First-principles data

According to ωB97M-V//r²SCAN+rVV10, the reaction O-H* + InCl3 → O-InCl2* + HCl (first ligand exchange) on hydroxylated rutile SnO2(110), with 4.7 terminal OH and 4.7 bridging OH per nm² (1.29 nm² cell) (remark: not checked against measurements; other bonds change too; sensitive to the slab's thickness) has an E(separated products) − E(separated reactants) of -0.63 eV, an energy change from separated reactants to products still adsorbed on the surface of -0.87 eV and an energy required to desorb the gaseous product of 0.25 eV.
According to DFT (r2SCAN), a Ga atom (neighbours O at 1.81, 1.84, 1.84 and 1.87 Å; nearest metal Ga at 3.00 Å; 4.94 Å from the defect) at an O vacancy (charge +1; the missing O was bonded to 2 Ga and 1 Zn; nearest metals Ga at 1.8 Å, Zn at 2.5 Å, Ga at 2.7 Å, Zn at 3.6 Å and Ga at 3.7 Å) in amorphous Ga-Zn mixed oxide with a molar Ga-to-Zn ratio of 1:1 (remark: a learned potential made the glass; this form is never the stable one in HSE06) has a s contribution to the local spin moment in the PAW sphere of 0.003 electrons, an α minus β p-electron population in the atom's PAW sphere of 0.004 electrons and an on-site d spin population (PAW sphere) of 0.001 electrons.
At the r²SCAN+rVV10//rev-vdW-DF2 level, the Langmuir-Hinshelwood step O* + C5H5* → OH* + cyclo[CCHCHCHCH]* on the (10-11) facet of Ru (remark: not checked against measurements) shows a ΔE_rxn (species adsorbed separately) of 0.57 eV.
At the r²SCAN molecular dynamics level, the recoil ejection of Cl from the surface of initially adsorbate-free Cu(100) slab with Cl added at an areal density of 3.9 nm⁻² (3.758 eV primary knock-on atom Cl in the topmost position, 4 Cl–Cu bonds to the slab, directed along the normal toward vacuum, 1.01 nm² cell, 0 K, one simulation) (remark: the fragment may still share charge with the slab where its flight was stopped) shows an atomic-sphere magnetic moment of the Cl at t = 13.26 fs of 0.00 μ_B, an atomic-sphere magnetic moment of the Cl at t = 24.61 fs of 0.00 μ_B, an atomic-sphere magnetic moment of the Cl at t = 40.57 fs of 0.00 μ_B, an atomic-sphere magnetic moment of the Cl at t = 60.02 fs of 0.00 μ_B and an atomic-sphere magnetic moment of the Cl at t = 79.22 fs of 0.30 μ_B.
According to r²SCAN+rVV10, WF6 adsorbed on bare monoclinic ZrO2(-111) (coverage 0.75 per nm², reacted: split into WF5 (on O and Zr) and F (on Zr), 1 W-F bond opened) (remark: not checked against measurements; other products may be lower) has a reactive adsorption energy relative to the gas-phase molecule (negative = exothermic) of -2.79 eV.
According to hybrid DFT (HSE06), a silver substitutional on silicon (AgSi) in zinc-blende Ge₀.₅Si₀.₅ has a PL FWHM (300 K, hole capture, initial charge -1) of 0.20 eV.
According to LAK on r²SCAN geometries, a Zn atom (neighbours O at 1.89, 1.91 and 1.97 Å; nearest metal In at 2.92 Å; 2.59 Å from the defect) at an O vacancy (charge +2; the missing O was bonded to 1 In and 3 Zn; nearest metals Zn at 2.2 Å, Zn at 2.6 Å, In at 2.7 Å, Zn at 2.7 Å and Zn at 3.3 Å) in amorphous InGaZnO_x (In/Ga/Zn molar ratio 3/1/1) (remark: such values missed their lab check; a learned potential made the glass) has a ⁶⁷Zn NQCC (C_Q) of 47.8 MHz and an EFG asymmetry parameter η of 0.48.
At the HSE06 (partly with r²SCAN force constants) + T-matrix and Boltzmann transport level, a boron substitutional on beryllium (BBe) in α-beryllia (1E20 defects/cm3 of charge -1, B relaxes away from the ideal site, no phonon scattering by carriers, direction-averaged) (remark: the same calculation in r2SCAN missed its lab check on dopants that give free carriers; the defect's scattering is probably a little low) shows a lattice thermal conductivity reduction at 300 K of 62 % and an increase in thermal resistivity at 300 K of 4.3 m K/kW.
At the DD-PBE0 level, O-site N in amorphous In-Ga mixed oxide ([In]:[Ga] = 1:5) (O site, d(O–Ga) = 1.91, 2.06, 2.07 Å and d(O–In) = 2.33 Å in the defect-free cell) (remark: a learned potential made the glass; not checked against measurements, and a related check on crystals missed; one site in one model) shows an O-vacancy filling reaction energy vs. ½N₂ (q_empty = 0, q_filled = -1, EF at CBM, favorable below zero) of -1.26 eV and an O-vacancy filling reaction energy vs. ½N₂ (q_empty = +2, q_filled = -1, EF at CBM, favorable below zero) of -2.60 eV.
According to DD-RSH-CAM, an interstitial cobalt atom (Coᵢ) in anatase titania (remark: a lower state may be missing; less sure for a partly filled d or f shell; this method missed its lab check) has a transition level (4+/3+) above Ev of 1.16 eV, a transition level (4+/3+) below Ec of 3.50 eV, a triple donor level (3+/2+) above Ev of 2.36 eV, a triple donor level (3+/2+) below Ec of 2.30 eV, a double donor level (2+/+) above Ev of 4.31 eV and a double donor level (2+/+) below Ec of 0.35 eV.
According to harmonic transition-state theory on optB88-vdW//rev-vdW-DF2, the reaction CH3C(C)CH2* + O* → CH3C(C)CH* + OH* on Mo(110) (remark: the same calculation in rev-vdW-DF2 missed its lab check on barriers) has a log10 of the forward rate coefficient in s⁻¹ per surface site at 200 °C, for unit coverages of the reactants of 0.0, a log10 of the forward rate coefficient in s⁻¹ per surface site at 300 °C, for unit coverages of the reactants of 2.3, a log10 of the forward rate coefficient in s⁻¹ per surface site at 400 °C, for unit coverages of the reactants of 3.9 and a 300 °C reverse rate constant per site at unit coverages, log10(k/s⁻¹) of 7.3.
According to r²SCAN+rVV10, the reaction Nb-O + H2O → Nb-OH + H-O of one molecule with one Nb-O bond in a-Nb₂O₅ (at the saddle point for breaking a typical 1.91 Å bond between the Nb under attack (5 O neighbors) and the leaving O (2 Nb neighbors, bond angle 151°)) (remark: a learned potential made the glass; other bonds change too; the attacked bond doesn't fully break) has a magnitude of the imaginary frequency with all other glass atoms fixed of 438 cm⁻¹, a distance between the attacked Nb and the leaving O of 2.17 Å, a Nb–O distance (attacked atom to the molecule's O) of 2.17 Å, an interatomic distance between the reacting molecule's O and the migrating H of 1.17 Å and a d(O_leaving–H_transferred) of 1.23 Å.